First-principles data

compound, symmetry, system, method, remark, result
Po3Se2S4, P1, -, optB86b-vdW, doubtful: it includes the strain energy of another functional's geometry, mixing enthalpy with respect to C2/m PoSe2 and C2/m PoS2 7.779 meV per atom
La3YO, Pm-3m, -, BEEF-vdW, -, B_0 52 GPa
PdIn, P63/mmc, -, DFT-PBEsol, -, minimum optical phonon frequency ω_min at the Γ point (imaginary modes negative) 126.2 cm-1
Ti4MoWAl6, C2/m, -, N12, -, S-wave velocity of the polycrystalline material 3.199 km/s; Debye temperature from elastic constants 427.5 K
CuAgGeS2Te, Cm, "biaxial ε_∥ = +1.5%, (010) plane", DFT-r2SCAN, without LO-TO splitting, highest phonon wavenumber at q = 0 (without LO–TO splitting) 368 cm-1
Fe6Co3Ni, Amm2, -, SOGGA, -, magnetization M 2.1 μ_B/atom
NbCo2Zn, Fm-3m, +2.4% biaxial strain in the (001) plane, DFT-HSE06, doubtful; without LO-TO splitting, highest phonon wavenumber at q = 0 (without LO–TO splitting) 229 cm-1
Li2BaCaAs2, P-3m1, -, vdW-DF3-opt2, -, G_VRH 33.10 GPa; VRH Young's modulus 79.12 GPa; elastic stiffness c11 94.27 GPa; elastic stiffness c12 18.00 GPa; elastic stiffness c13 25.53 GPa
ScInSe2, P63/mmc, -2% biaxial strain in the (0001) plane, PET-OMat-S (machine-learned potential), -, strain energy per atom 5.065 meV per atom; ⟨σ_∥⟩ (tension positive) -1.623 GPa
Zn5SSe3Te, R3m, -, PET-MAD-S 1.6 (machine-learned potential), -, minimum optical phonon frequency ω_min at the Γ point (imaginary modes negative) 36.97 cm-1; directionally averaged lattice thermal conductivity κ_L at 300 K 11.80 W m⁻¹ K⁻¹; phonon thermal conductivity κ_ph in the plane normal to c at 300 K 13.07 W m⁻¹ K⁻¹; c-axis phonon thermal conductivity κ_ph at T = 300 K 9.265 W m⁻¹ K⁻¹; orientation-averaged phonon thermal conductivity at 300 K for isotopically pure material 12.32 W m⁻¹ K⁻¹
Cd3HgSeTe3, Pmm2, -, DFT-PBEsol, -, heat of formation -0.4 eV per atom
tetragonal silicon(IV) sulfide, -, -, DFT-HSE06, -, calculated minimum direct band gap 4.301 eV
YMo5, P4/mmm, on the lattice of ScMo5, DFT-HSE06, -, calculated E_gap 0.0 eV
ordered Sn0.5Ge0.5Se2, C2/m, "biaxial ε_∥ = -1.5%, (100) plane", r²SCAN+D3(BJ), without LO-TO splitting, highest phonon wavenumber at q = 0 (without LO–TO splitting) 281 cm-1
KNa2Sb, Fm-3m, -, DFT (LDA), -, VRH Poisson's ratio 0.221; v_L (polycrystal) 3.741 km/s; S-wave velocity of the polycrystalline material 2.239 km/s; Debye temperature from elastic constants 247.1 K
SrCdBiF, P4/nmm, -, PET-OMat-S (machine-learned potential), -, mean atomic volume 26 Å³/atom